r2SCAN predicts that a Zn atom (bonded to 4 O; 3.79 Å from the defect) at an O vacancy holding one H (charge -1; as H on metal; the missing O was bonded to 1 In and 2 Zn; nearest metals In at 1.7 Å, Zn at 1.8 Å, Zn at 1.9 Å, Zn at 2.5 Å and Zn at 3.2 Å) in reduced-density amorphous InGaZnO4 (ρ = 5.24 g cm⁻³) (remark: not checked against measurements; a learned potential made the glass; metals trap two of the electrons, and in HSE06 such forms are almost never as stable as charge +1; without the cell's charged background, about 0.2 eV higher per unit of positive charge; with the core hole its sign may differ) has a Zn 1s XPS binding energy shift (initial-state approximation) referenced to the mean of all Zn sites in the defect-free film of -0.21 eV and an initial-state ΔBE(Zn 1s) vs. the same atom without the defect of 0.02 eV.